| formula | space group | functional | mixing enthalpy with respect to F-43m HfRuCoAl and F-43m ZrRuCoAl [meV/atom] |
|---|---|---|---|
| Al3Co3Ru3ZrHf2 | Imm2, orthorhombic | HSE06 | 0.120 |